Computed values

poitevinite (CuSO4·H2O); r²SCAN and HSE06; high-frequency dielectric constant: 2.75; phonon contribution to the static permittivity: 3.26; optical refractive index: 1.66; birefringence: 0.089; sub-bandgap reflectance: 0.061; high-frequency polarizability α∞: 7.80 Å³ per formula unit